Simulation summary

migration of F interstitials along the (110) twin boundary in NiSi with the MnP structure
functional: PBEsol
remark: not checked against measurements; some host atoms leave their sites in the lowest form
defect segregation energy with respect to bulk NiSi (negative = bound): -0.92 eV